Relaxed structures from a DFT study of an O vacancy holding one H in amorphous In-Sn-Zn oxide (In:Sn:Zn = 1:1:1)

They can include metastable forms and reference structures, such as a clean host or a free molecule. Learned potentials proposed many of the starting structures, and made any amorphous part.

A periodic cell (HIn20O89Sn20Zn20, charge +1), relaxed in r2SCAN:
150
Lattice="12.3231 0 0 0 12.3231 0 0 0 12.3231" pbc="T T T"
O 1.103 6.424 0.062
O 0.826 10.547 0.097
O 10.4 10.815 0.07
Zn 8.709 11.807 0.312
Zn 2.532 11.395 0.445
Zn 10.323 2.205 0.52
In 5.295 5.153 0.583
O 2.237 1.246 0.843
O 5.482 3.078 0.839
O 7.591 4.977 0.78
O 10.448 5.625 1.023
O 5.613 7.29 1.088
O 2.506 8.409 1.081
O 8.543 8.415 1.082
O 11.906 0.303 1.204
In 7.494 2.938 1.236
O 2.854 4.786 1.294
O 11.646 8.594 1.316
O 8.803 1.239 1.41
In 4.377 1.34 1.351
H 6.289 0.862 1.749
O 11.571 3.017 1.733
Sn 11.781 10.619 1.672
O 3.939 11.557 1.724
In 8.775 6.45 1.836
O 7.717 11.122 1.92
In 5.657 10.488 1.983
Sn 0.73 1.727 2.086
In 2.168 6.627 2.207
Zn 11.35 4.813 2.517
O 5.056 5.205 2.776
Zn 8.599 9.454 2.861
Sn 7.596 0.56 3.018
O 10.401 10.527 3.144
O 0.147 6.378 3.229
Sn 5.611 7.265 3.169
O 0.706 9.899 3.19
In 3.351 3.917 3.311
O 6.494 9.11 3.311
O 4.184 1.887 3.382
O 7.41 2.722 3.408
O 3.714 8.005 3.43
O 1.432 3.052 3.472
O 7.408 6.204 3.452
O 9.571 7.65 3.595
In 11.568 8.305 3.551
O 9.77 4.766 3.728
Zn 2.552 9.67 3.691
O 0.577 0.621 3.825
O 2.524 5.708 4.079
O 6.058 12.004 4.081
O 9.097 0.726 4.284
In 6.204 4.414 4.332
In 11.066 12.142 4.391
In 9.228 3.006 4.722
O 3.333 11.189 4.7
Sn 4.411 0.591 4.941
Zn 0.732 5.532 4.877
Sn 8.952 6.177 5.025
Zn 6.46 10.254 5.106
O 11.101 2.094 5.19
O 5.478 6.608 5.154
Sn 0.838 2.172 5.253
O 4.319 4.032 5.263
O 8.296 10.569 5.342
In 3.395 6.947 5.55
O 7.682 4.587 5.718
O 11.302 8.401 5.662
O 2.317 8.861 5.675
O 2.84 1.609 5.937
O 0.698 4.04 6.01
O 8.091 7.702 6.049
O 5.203 9.185 6.074
O 10.722 11.372 6.259
In 8.841 0.122 6.397
O 5.638 1.857 6.446
O 10.175 5.36 6.429
In 9.56 9.302 6.401
Zn 0.638 8.289 6.541
O 8.682 2.233 6.591
Sn 3.475 10.28 6.553
O 1.558 6.441 6.656
O 4.823 11.78 6.693
Sn 6.188 7.556 6.831
O 0.373 1.207 6.989
Sn 4.036 3.073 6.992
Zn 10.886 2.16 7.245
In 7.179 3.451 7.517
O 4.31 6.97 7.603
O 2.119 11.441 7.749
O 7.471 11.978 7.805
Sn 1.052 4.853 7.92
O 2.275 3.237 7.993
Sn 1.977 1.106 8.124
O 5.26 4.168 8.069
Sn 5.691 0.5 8.191
Zn 11.134 11.482 8.186
O 6.889 6.337 8.33
O 7.006 9.048 8.252
O 10.047 0.803 8.394
O 11.599 3.581 8.415
Sn 10.222 5.225 8.422
O 0.841 8.731 8.418
O 3.463 9.393 8.422
O 9.635 10.113 8.374
O 3.934 1.421 8.603
O 9.714 7.28 8.592
Zn 2.494 7.491 8.681
O 12.043 6.085 8.789
O 8.586 3.969 8.959
Zn 11.5 8 9.13
O 6.692 1.94 9.249
Zn 5.217 9.35 9.161
Sn 7.964 10.763 9.343
O 2.417 5.643 9.369
In 4.961 5.825 9.416
Sn 7.959 7.666 9.425
Sn 1.859 10.274 9.449
O 5.827 11.194 9.548
O 12.286 10.995 9.652
In 8.839 1.674 9.886
O 1.17 1.253 9.981
Zn 12.138 2.723 10.129
O 5.464 7.863 10.33
O 10.06 5.113 10.487
Zn 5.338 2.694 10.716
O 2.234 8.621 10.695
O 8.233 9.268 10.708
O 6.124 4.542 10.78
O 2.914 11.395 10.797
O 8.356 12.132 10.758
O 3.431 3.295 10.994
Sn 8.135 4.751 11.017
Zn 2.793 1.47 11.071
O 10.83 1.582 11.074
O 11.45 8.002 11.091
O 0.504 4.113 11.246
O 7.929 6.735 11.159
Zn 4.908 11.431 11.235
In 11.835 12.101 11.312
Sn 2.335 4.868 11.483
O 3.97 6.062 11.484
O 4.716 0.969 11.603
O 8.53 2.878 11.647
In 11.56 5.787 11.644
In 4.073 8.159 11.954
Zn 9.92 8.893 12.063
Zn 6.969 8.342 12.175
Sn 0.84 8.447 12.199
O 5.456 9.837 12.304

A periodic cell (HIn20O89Sn20Zn20, charge +1), relaxed in HSE06:
150
Lattice="12.3231 0 0 0 12.3231 0 0 0 12.3231" pbc="T T T"
O 1.081 6.426 0.057
O 0.819 10.554 0.128
O 10.409 10.822 0.086
Zn 8.695 11.784 0.303
Zn 2.536 11.404 0.45
In 5.381 5.166 0.561
Zn 10.454 2.007 0.655
O 7.631 4.972 0.734
O 5.508 3.088 0.834
O 2.247 1.227 0.885
O 10.474 5.651 1.058
O 5.639 7.299 1.084
O 2.49 8.371 1.091
O 8.545 8.4 1.07
O 11.911 0.315 1.247
In 7.526 2.933 1.175
In 4.397 1.348 1.35
O 11.643 8.609 1.326
O 8.799 1.234 1.383
O 2.703 4.729 1.369
H 6.312 0.873 1.727
Sn 11.784 10.621 1.691
O 3.988 11.555 1.69
O 11.634 2.998 1.791
In 8.782 6.446 1.833
In 5.677 10.463 1.918
O 7.706 11.135 1.922
Sn 0.78 1.712 2.148
In 2.15 6.606 2.227
Zn 11.353 4.807 2.54
O 5.047 5.215 2.739
Zn 8.599 9.45 2.848
Sn 7.584 0.582 3.009
O 10.403 10.551 3.145
Sn 5.603 7.268 3.152
O 0.7 9.889 3.189
In 3.354 3.918 3.323
O 0.161 6.387 3.261
O 6.475 9.117 3.283
O 4.183 1.876 3.372
O 7.435 2.736 3.359
O 7.407 6.208 3.429
O 3.715 8.002 3.427
O 1.466 3.018 3.536
O 9.574 7.641 3.601
In 11.567 8.297 3.551
Zn 2.546 9.679 3.715
O 9.771 4.761 3.751
O 0.563 0.62 3.869
O 2.543 5.709 4.103
O 6.078 12.054 4.107
O 9.09 0.74 4.262
In 6.224 4.418 4.275
In 11.049 12.158 4.401
In 9.228 3.004 4.725
O 3.347 11.202 4.711
Sn 4.414 0.603 4.943
Zn 0.758 5.542 4.914
Sn 8.945 6.172 5.026
O 5.484 6.631 5.126
Zn 6.447 10.272 5.069
O 11.098 2.101 5.218
O 4.372 4.003 5.23
Sn 0.833 2.179 5.291
O 8.288 10.574 5.337
In 3.403 6.977 5.535
O 7.676 4.582 5.685
O 11.311 8.461 5.651
O 2.331 8.883 5.684
O 2.852 1.62 5.94
O 0.699 4.045 6.043
O 8.095 7.703 6.048
O 5.213 9.207 6.081
O 10.686 11.421 6.265
In 8.805 0.127 6.375
O 5.633 1.847 6.442
O 10.164 5.392 6.436
In 9.557 9.32 6.376
Zn 0.643 8.312 6.541
O 8.658 2.225 6.574
Sn 3.484 10.297 6.562
O 1.568 6.454 6.666
O 4.817 11.793 6.695
Sn 6.182 7.566 6.805
O 0.397 1.218 7.012
Sn 4.054 3.074 6.966
Zn 10.893 2.156 7.267
In 7.182 3.459 7.5
O 4.31 6.983 7.549
O 2.139 11.457 7.768
O 7.471 11.984 7.809
Sn 1.092 4.86 7.936
O 2.307 3.25 7.977
O 5.267 4.175 8.036
Sn 2 1.119 8.134
Sn 5.693 0.507 8.179
Zn 11.089 11.49 8.206
O 6.861 6.375 8.305
O 6.997 9.043 8.263
O 9.602 10.112 8.349
O 10.038 0.833 8.432
O 11.601 3.584 8.433
Sn 10.249 5.225 8.418
O 0.844 8.741 8.42
O 3.448 9.4 8.417
O 3.947 1.428 8.598
O 9.748 7.269 8.597
Zn 2.503 7.5 8.649
O 12.07 6.068 8.787
O 8.563 4.07 8.91
O 6.699 1.942 9.22
Zn 11.536 7.974 9.158
Zn 5.205 9.328 9.161
Sn 7.931 10.734 9.32
O 2.48 5.659 9.367
In 4.918 5.823 9.387
Sn 7.99 7.655 9.374
Sn 1.856 10.278 9.449
O 5.813 11.19 9.524
O 12.289 11.004 9.651
In 8.807 1.616 9.912
O 1.182 1.267 9.972
Zn 12.121 2.712 10.154
O 5.33 7.813 10.303
O 10.057 5.116 10.489
Zn 5.327 2.705 10.723
O 2.204 8.656 10.721
O 8.224 9.24 10.676
O 8.33 12.078 10.748
O 6.091 4.566 10.751
O 2.895 11.401 10.799
Sn 8.114 4.743 10.938
O 3.41 3.293 11.037
Zn 2.788 1.469 11.083
O 10.837 1.546 11.132
O 7.878 6.718 11.09
O 11.452 7.995 11.112
O 0.506 4.124 11.239
Zn 4.891 11.433 11.208
In 11.842 12.07 11.32
O 8.414 2.866 11.546
O 4.715 0.97 11.611
Sn 2.325 4.845 11.574
O 3.939 6.028 11.603
In 11.548 5.766 11.662
In 4.043 8.129 11.962
Zn 6.974 8.313 12.141
Zn 9.928 8.897 12.067
Sn 0.831 8.441 12.218
O 5.444 9.809 12.262

A periodic cell (In20O90Sn20Zn20), relaxed in r2SCAN:
150
Lattice="12.3231 0 0 0 12.3231 0 0 0 12.3231" pbc="T T T"
O 1.096 6.414 0.046
O 0.823 10.524 0.055
O 10.429 10.784 0.09
Zn 2.566 11.308 0.403
Zn 8.74 11.786 0.35
Zn 10.343 2.187 0.545
In 5.348 5.156 0.57
O 7.598 4.84 0.787
O 2.238 1.2 0.853
O 5.365 3.095 0.86
O 10.487 5.595 1.02
In 7.364 2.721 1.147
O 5.65 7.292 1.062
O 8.58 8.319 1.087
O 2.522 8.396 1.055
O 11.928 0.285 1.222
O 2.795 4.793 1.323
O 11.671 8.572 1.315
O 8.882 1.212 1.432
In 4.349 1.296 1.365
O 6.275 0.522 1.53
O 11.606 3.01 1.739
Sn 11.835 10.6 1.679
In 8.782 6.343 1.824
In 5.782 10.669 1.9
O 3.75 11.24 1.885
O 7.959 11.001 2.031
Sn 0.749 1.709 2.107
In 2.195 6.655 2.246
Zn 11.397 4.812 2.522
O 5.054 5.235 2.751
Zn 8.64 9.337 2.886
Sn 7.667 0.483 3.024
Sn 5.615 7.302 3.148
O 0.83 9.888 3.113
O 10.528 10.451 3.215
In 3.368 3.915 3.293
O 0.174 6.386 3.25
O 6.474 9.146 3.265
Zn 2.781 9.919 3.283
O 4.132 1.843 3.385
O 7.411 2.655 3.371
O 7.417 6.209 3.437
O 3.714 8.022 3.4
O 1.443 3.054 3.482
O 9.612 7.623 3.598
In 11.621 8.333 3.566
O 9.786 4.753 3.716
O 0.613 0.615 3.85
O 2.554 5.701 4.109
O 6.132 12.011 4.16
O 9.164 0.697 4.295
In 6.241 4.401 4.257
In 11.121 12.112 4.42
In 9.233 2.968 4.678
O 3.354 11.212 4.702
Zn 0.762 5.542 4.901
Sn 4.455 0.587 4.953
Sn 8.976 6.16 5.019
O 5.483 6.617 5.13
Zn 6.473 10.216 5.063
O 11.125 2.109 5.189
O 4.38 3.981 5.221
Sn 0.861 2.18 5.264
O 8.303 10.544 5.386
In 3.401 7.01 5.525
O 7.695 4.564 5.678
O 11.314 8.392 5.675
O 2.316 8.844 5.72
O 2.858 1.606 5.951
O 0.712 4.044 6.024
O 8.104 7.68 6.044
O 5.215 9.174 6.071
O 10.739 11.357 6.282
In 8.846 0.098 6.394
O 10.185 5.363 6.443
In 9.57 9.278 6.421
O 5.657 1.836 6.454
Zn 0.651 8.297 6.548
Sn 3.464 10.27 6.517
O 8.689 2.213 6.566
O 1.564 6.437 6.686
O 4.82 11.761 6.715
Sn 6.195 7.536 6.817
O 0.389 1.208 6.994
Sn 4.046 3.067 6.969
Zn 10.892 2.157 7.23
In 7.184 3.433 7.485
O 4.32 6.955 7.589
O 2.119 11.434 7.748
O 7.509 11.98 7.846
Sn 1.061 4.85 7.94
O 2.292 3.238 7.992
Sn 1.997 1.099 8.129
O 5.267 4.151 8.056
Sn 5.702 0.477 8.191
Zn 11.144 11.473 8.197
O 6.876 6.309 8.316
O 7.023 9.023 8.257
O 10.067 0.802 8.393
O 11.601 3.568 8.413
Sn 10.214 5.2 8.437
O 0.814 8.72 8.433
O 3.458 9.378 8.404
O 9.661 10.08 8.397
O 3.952 1.42 8.602
O 9.686 7.238 8.638
Zn 2.499 7.485 8.642
O 12.035 6.063 8.833
O 8.571 3.958 8.938
Zn 11.47 7.992 9.129
Zn 5.211 9.333 9.132
O 6.685 1.919 9.252
O 2.438 5.65 9.374
In 4.933 5.803 9.407
Sn 1.859 10.251 9.438
Sn 7.974 10.713 9.356
Sn 7.913 7.616 9.458
O 5.839 11.168 9.539
O 12.293 10.994 9.654
In 8.825 1.612 9.876
O 1.168 1.244 9.978
Zn 12.126 2.71 10.131
O 5.48 7.846 10.308
O 10.057 5.02 10.508
Zn 5.276 2.677 10.67
O 2.249 8.595 10.682
O 8.232 9.218 10.726
O 6.105 4.509 10.768
O 2.928 11.341 10.783
O 8.385 12.072 10.776
O 3.397 3.312 10.966
Sn 8.12 4.679 11.022
Zn 2.737 1.499 11.107
O 10.836 1.567 11.091
O 11.448 7.979 11.089
O 0.515 4.099 11.234
O 7.913 6.663 11.179
Zn 4.922 11.452 11.207
In 11.831 12.08 11.323
Sn 2.335 4.882 11.517
O 3.983 6.061 11.507
O 4.617 0.968 11.577
O 8.47 2.787 11.611
In 11.562 5.767 11.615
In 4.107 8.169 11.949
Zn 9.957 8.856 12.114
Zn 7.004 8.343 12.212
Sn 0.851 8.424 12.18
O 5.496 9.868 12.282

A periodic cell (HIn20O89Sn20Zn20, charge -1), relaxed in r2SCAN:
150
Lattice="12.3231 0 0 0 12.3231 0 0 0 12.3231" pbc="T T T"
O 1.026 6.431 0.066
O 0.775 10.524 0.119
O 10.226 10.836 0.127
Zn 8.361 11.787 0.233
Zn 2.51 11.369 0.454
In 5.348 5.169 0.608
O 7.603 5.047 0.705
O 5.522 3.068 0.798
Zn 10.496 1.827 0.885
O 2.326 1.097 1.026
O 10.486 5.635 1.051
O 5.606 7.293 1.111
O 2.452 8.37 1.132
O 8.525 8.387 1.099
In 7.577 2.997 1.162
O 8.701 1.217 1.266
O 11.822 0.33 1.445
O 2.61 4.705 1.421
O 11.649 8.604 1.357
In 4.614 1.195 1.494
Sn 11.681 10.671 1.586
In 5.758 10.393 1.834
O 11.705 2.962 1.85
In 8.794 6.444 1.864
O 3.819 11.142 1.905
O 7.74 11.052 2.105
Sn 0.817 1.608 2.273
In 2.139 6.611 2.272
Zn 11.367 4.743 2.527
O 4.977 5.216 2.754
Sn 7.29 0.625 2.898
Zn 8.615 9.556 3.146
Sn 5.567 7.259 3.175
O 0.786 10.03 3.22
O 10.518 10.34 3.205
O 7.37 2.943 3.309
O 0.128 6.355 3.295
O 6.432 9.08 3.334
Zn 2.814 9.903 3.335
O 4.132 1.837 3.443
In 3.317 3.889 3.367
O 7.378 6.189 3.439
O 3.677 8.023 3.45
In 11.544 8.255 3.472
O 1.446 2.999 3.606
O 9.745 4.745 3.684
O 9.571 7.612 3.685
O 0.654 0.568 4.059
O 8.879 0.827 4.075
O 2.51 5.703 4.141
In 6.2 4.439 4.313
O 6.101 12.034 4.378
In 9.196 2.899 4.611
In 11.959 11.135 4.64
O 3.263 11.233 4.777
Sn 4.393 0.589 5.037
Zn 0.711 5.512 4.956
Sn 8.928 6.099 5.001
O 5.446 6.59 5.143
Zn 6.435 10.219 5.074
O 8.371 10.323 5.199
O 11.105 2.444 5.29
O 4.358 3.99 5.258
Sn 0.762 2.181 5.362
In 3.34 7.021 5.542
O 11.466 8.896 5.565
O 7.728 4.533 5.716
O 2.294 8.89 5.742
In 8.8 0.012 5.963
O 8.045 7.614 6.046
O 2.863 1.631 6.056
O 0.887 4.054 6.113
O 5.193 9.193 6.103
O 10.773 11.624 6.183
O 10.311 5.617 6.396
O 5.68 1.869 6.465
In 9.526 9.105 6.468
O 8.758 2.114 6.597
Zn 0.644 8.294 6.595
Sn 3.441 10.28 6.595
O 1.47 6.485 6.68
Sn 6.136 7.534 6.826
O 4.769 11.778 6.794
Sn 4.065 3.098 7.027
O 0.388 1.229 7.097
Zn 10.811 2.21 7.236
In 7.225 3.363 7.467
O 4.257 6.972 7.539
O 7.587 11.989 7.626
O 2.081 11.472 7.796
O 5.334 4.213 8.015
Sn 1.095 4.893 8.01
Zn 11.258 11.632 8.017
O 2.356 3.293 8.121
Sn 5.785 0.517 8.151
Sn 2.057 1.16 8.176
O 7.033 9.083 8.218
O 6.87 6.384 8.34
O 9.746 10.181 8.251
O 11.606 3.669 8.434
Sn 10.269 5.305 8.379
O 9.747 7.43 8.456
O 0.856 8.786 8.455
O 3.466 9.449 8.485
O 4.036 1.455 8.638
O 10.436 0.982 8.723
Zn 2.528 7.585 8.759
O 8.628 4.047 8.86
O 12.064 6.154 8.889
O 6.802 1.917 9.206
Zn 11.525 8.091 9.182
Zn 5.246 9.413 9.199
Sn 8.061 10.787 9.191
O 2.498 5.717 9.395
In 4.854 5.814 9.38
Sn 7.996 7.702 9.371
Sn 1.845 10.35 9.53
O 5.977 11.241 9.521
O 12.22 10.989 9.605
In 8.883 1.796 9.853
O 1.225 1.267 9.994
Zn 12.126 2.636 10.134
O 5.188 7.807 10.212
O 9.899 5.415 10.426
O 8.847 12.079 10.532
O 8.281 9.307 10.621
O 6.006 4.566 10.739
O 2.17 8.633 10.725
Zn 5.247 2.72 10.932
Sn 8.018 4.821 10.908
O 3.012 11.347 10.857
In 11.076 12.053 10.896
O 3.326 3.269 11.114
O 0.453 4.157 11.146
O 7.706 6.8 11.087
O 11.386 8.055 11.125
Zn 2.705 1.424 11.247
O 10.817 1.719 11.292
Zn 5.166 11.498 11.288
O 8.315 2.955 11.48
Sn 2.265 4.837 11.642
In 11.505 5.781 11.605
O 4.626 0.967 11.701
O 3.887 6.021 11.674
In 3.992 8.125 11.949
Zn 9.834 8.895 12.069
H 6.754 11.778 12.135
Zn 6.959 8.303 12.214
Sn 0.799 8.458 12.232
O 5.427 9.69 12.21

A periodic cell (HIn20O89Sn20Zn20, charge -1), relaxed in HSE06:
150
Lattice="12.3231 0 0 0 12.3231 0 0 0 12.3231" pbc="T T T"
O 0.998 6.432 0.088
O 0.785 10.505 0.142
O 10.243 10.846 0.11
Zn 8.358 11.805 0.235
Zn 2.508 11.361 0.481
In 5.41 5.205 0.609
O 7.628 5.05 0.666
O 5.527 3.096 0.811
Zn 10.528 1.789 0.893
O 2.309 1.079 1.069
In 7.587 3.004 1.136
O 10.487 5.647 1.093
O 5.635 7.308 1.107
O 2.444 8.342 1.141
O 8.525 8.37 1.059
O 8.701 1.235 1.248
O 11.652 8.61 1.365
O 11.827 0.314 1.513
In 4.638 1.19 1.52
O 2.465 4.671 1.54
Sn 11.686 10.664 1.576
In 5.794 10.379 1.74
O 11.719 2.943 1.875
In 8.792 6.459 1.865
O 3.869 11.131 1.885
O 7.739 11.071 2.105
Sn 0.82 1.6 2.318
In 2.143 6.623 2.324
Zn 11.374 4.738 2.547
O 4.963 5.237 2.737
Sn 7.271 0.641 2.884
Sn 5.568 7.273 3.161
Zn 8.614 9.59 3.151
O 0.784 10.045 3.218
O 10.527 10.336 3.19
O 7.395 2.98 3.275
O 0.149 6.379 3.319
O 6.409 9.097 3.287
Zn 2.827 9.921 3.348
O 4.116 1.833 3.443
In 3.31 3.889 3.406
O 7.385 6.204 3.423
O 3.679 8.022 3.447
In 11.539 8.256 3.466
O 1.453 2.977 3.651
O 9.77 4.744 3.727
O 9.578 7.604 3.693
O 0.658 0.569 4.095
O 8.847 0.849 4.067
O 2.532 5.709 4.178
In 6.219 4.458 4.271
O 6.103 12.073 4.382
In 9.207 2.903 4.608
In 11.948 11.152 4.611
O 3.283 11.241 4.787
Sn 4.394 0.598 5.038
Zn 0.727 5.532 4.985
Sn 8.942 6.099 5.019
Zn 6.412 10.244 5.018
O 5.468 6.625 5.115
O 4.402 3.978 5.243
O 8.358 10.341 5.155
O 11.105 2.411 5.302
Sn 0.757 2.186 5.391
In 3.357 7.047 5.542
O 11.48 8.896 5.549
O 7.72 4.546 5.694
O 2.322 8.909 5.758
In 8.785 0.028 5.944
O 2.873 1.638 6.055
O 0.858 4.058 6.138
O 8.084 7.634 6.059
O 5.213 9.22 6.098
O 10.743 11.583 6.157
O 5.676 1.853 6.438
O 10.29 5.597 6.426
In 9.547 9.166 6.397
O 8.763 2.119 6.577
Zn 0.666 8.315 6.597
Sn 3.459 10.294 6.608
O 1.471 6.497 6.665
Sn 6.154 7.562 6.792
O 4.763 11.791 6.791
Sn 4.09 3.083 7.006
O 0.409 1.224 7.112
Zn 10.819 2.209 7.256
In 7.247 3.367 7.44
O 4.29 7.003 7.486
O 7.576 11.946 7.587
O 2.106 11.487 7.818
O 5.358 4.201 7.975
Sn 1.145 4.912 8.004
Zn 11.244 11.614 7.994
Sn 5.8 0.516 8.124
O 2.386 3.301 8.091
Sn 2.081 1.173 8.179
O 7.012 9.073 8.237
O 9.715 10.152 8.223
O 6.864 6.413 8.299
Sn 10.298 5.286 8.4
O 11.606 3.653 8.457
O 9.791 7.381 8.498
O 0.867 8.797 8.461
O 3.471 9.472 8.496
O 4.059 1.462 8.617
O 10.399 0.945 8.719
O 8.608 4.101 8.845
Zn 2.565 7.614 8.784
O 12.1 6.118 8.889
O 6.872 1.9 9.098
Zn 11.569 8.045 9.203
Zn 5.247 9.373 9.227
Sn 8.04 10.768 9.164
O 2.569 5.738 9.321
In 4.851 5.795 9.298
Sn 8.033 7.69 9.316
Sn 1.841 10.36 9.533
O 5.977 11.246 9.508
O 12.222 11.005 9.596
In 8.866 1.77 9.85
O 1.242 1.29 9.978
Zn 12.141 2.651 10.163
O 5.061 7.736 10.193
O 9.913 5.363 10.452
O 8.807 12.053 10.521
O 8.287 9.284 10.583
O 5.968 4.583 10.727
O 2.15 8.659 10.745
In 11.026 12.042 10.844
Sn 7.999 4.808 10.854
O 2.985 11.366 10.864
O 7.678 6.78 11.006
Zn 5.157 2.783 11.055
O 11.398 8.041 11.142
O 3.248 3.26 11.196
O 0.443 4.164 11.206
Zn 5.111 11.506 11.249
Zn 2.669 1.398 11.291
O 10.814 1.692 11.287
O 8.265 2.948 11.435
In 11.484 5.776 11.645
O 4.611 0.974 11.74
Sn 2.222 4.798 11.816
O 3.816 5.986 11.834
In 3.965 8.085 11.958
Zn 9.833 8.909 12.043
O 5.407 9.652 12.144
Zn 6.968 8.274 12.164
H 6.7 11.736 12.204
Sn 0.797 8.449 12.25

A periodic cell (HIn20O89Sn20Zn20, charge +1), relaxed in r2SCAN:
150
Lattice="12.3231 0 0 0 12.3231 0 0 0 12.3231" pbc="T T T"
O 5.409 9.839 0.019
O 1.131 6.443 0.077
O 0.769 10.575 0.122
Zn 8.596 11.747 0.163
Zn 2.413 11.543 0.387
Zn 10.267 2.165 0.464
In 5.374 5.101 0.626
O 2.079 1.317 0.773
O 7.635 4.872 0.834
O 5.548 3.007 1.029
O 8.555 8.243 1.008
O 10.557 5.737 1.052
O 5.589 7.281 1.09
O 11.84 0.357 1.159
In 4.165 1.482 1.199
O 2.455 8.446 1.15
O 2.835 4.757 1.33
O 8.858 1.065 1.424
In 7.549 2.778 1.412
O 11.692 8.66 1.429
Sn 11.623 10.69 1.605
O 3.876 11.707 1.567
O 11.425 3.037 1.741
O 7.689 10.972 1.751
In 8.801 6.306 1.917
In 5.565 10.616 2.025
Sn 0.644 1.821 2.057
In 2.169 6.613 2.216
Zn 11.387 4.835 2.537
Zn 8.373 9.191 2.717
O 5.032 5.263 2.788
O 10.174 10.826 3.026
Sn 5.543 7.308 3.167
Sn 8.569 12.207 3.184
O 3.982 1.882 3.287
O 0.168 6.392 3.291
O 6.437 9.119 3.283
O 1.344 3.235 3.386
In 3.356 3.954 3.359
O 3.642 8.079 3.447
O 0.421 10.172 3.384
O 7.569 3.094 3.456
O 7.374 6.321 3.489
In 11.522 8.24 3.533
O 9.505 7.788 3.636
H 7.231 0.789 3.719
O 9.764 5.003 3.708
Zn 2.398 9.635 3.743
O 0.603 0.812 3.844
O 5.532 11.693 3.879
O 2.539 5.759 4.113
In 6.279 4.522 4.338
O 9.883 0.829 4.408
In 11.62 11.713 4.547
In 9.332 3.068 4.596
Sn 4.114 0.477 4.721
O 2.859 11.233 4.777
Zn 0.745 5.586 4.956
Sn 8.934 6.27 5.112
Zn 6.37 10.37 5.056
O 8.262 10.837 5.075
Sn 0.809 2.379 5.195
O 4.397 4.039 5.246
O 5.423 6.697 5.165
O 11.239 2.972 5.327
In 3.353 6.985 5.6
O 11.289 8.525 5.609
O 2.252 8.86 5.701
O 2.832 1.674 5.921
O 7.643 4.814 5.851
O 1.19 4.144 6.071
O 8.055 7.861 6.054
O 5.174 9.283 6.109
In 9.49 9.434 6.269
O 10.757 11.257 6.315
In 8.965 0.275 6.369
O 8.705 2.352 6.485
O 10.252 5.598 6.506
O 5.71 1.993 6.61
Zn 0.559 8.322 6.59
Sn 3.403 10.318 6.561
O 4.696 11.893 6.558
O 0.305 1.223 6.799
O 1.514 6.536 6.779
Sn 6.142 7.615 6.839
Sn 4.035 3.119 6.976
Zn 10.882 2.314 7.175
In 7.159 3.494 7.502
O 4.274 7.026 7.623
O 7.454 11.955 7.644
O 1.987 11.426 7.707
Sn 1.916 1.109 7.968
Sn 1.119 4.877 8.017
Sn 5.684 0.528 8.097
O 2.324 3.198 8.121
O 5.207 4.188 8.155
O 10.063 0.858 8.283
O 6.846 6.366 8.315
O 6.942 9.047 8.276
O 9.546 10.096 8.304
Zn 11.054 11.449 8.253
O 11.67 3.634 8.405
O 3.421 9.455 8.435
Sn 10.242 5.243 8.484
O 0.811 8.747 8.463
O 3.866 1.269 8.667
O 9.716 7.259 8.742
Zn 2.479 7.518 8.681
O 8.602 3.947 8.963
O 12.076 6.074 8.974
O 6.721 1.91 9.238
Zn 11.498 8.002 9.191
Zn 5.161 9.356 9.194
Sn 7.886 10.759 9.251
O 2.484 5.659 9.423
Sn 7.912 7.652 9.443
In 4.94 5.835 9.463
Sn 1.818 10.313 9.461
O 5.801 11.218 9.493
O 12.218 10.955 9.688
In 8.847 1.706 9.835
O 1.139 1.221 9.854
Zn 12.201 2.727 10.115
O 5.41 7.865 10.354
O 10.077 4.999 10.559
O 8.391 12.123 10.627
Zn 2.965 1.388 10.685
Zn 5.427 2.665 10.658
O 2.229 8.681 10.739
O 8.171 9.278 10.693
O 6.136 4.504 10.842
O 2.889 11.48 10.761
O 10.823 1.614 10.997
O 3.493 3.223 11.105
Sn 8.148 4.693 11.1
O 7.876 6.678 11.149
O 11.441 8.021 11.161
Zn 4.916 11.413 11.244
O 0.551 4.089 11.274
In 11.829 12.152 11.288
O 4.831 0.967 11.573
Sn 2.383 4.814 11.552
In 11.604 5.779 11.62
O 3.998 6.027 11.557
O 8.496 2.784 11.706
In 4.045 8.15 12.01
Zn 9.829 8.873 11.975
Zn 6.923 8.312 12.195
Sn 0.83 8.472 12.235
O 10.346 10.795 12.311
